crystal, space group, functional, result
BiZn2SbO6, R3, r2SCAN meta-GGA, slope of Eg versus pressure -5.3 meV/GPa; computed change in band gap per unit volumetric strain 0.51 eV; bulk modulus (K) 96.7 GPa
K2CrI4, I4/mmm, r2SCAN+U+rVV10, volume per atom 39.7 Å³/atom
CuGaTeS, I2_12_12_1, r2SCAN meta-GGA, effective mass of electrons 0.14 m_0
CsKLiH3, P2_1/m, HSE06 hybrid DFT, computed smallest direct gap 4.01 eV; computed Eg^SOC 3.90 eV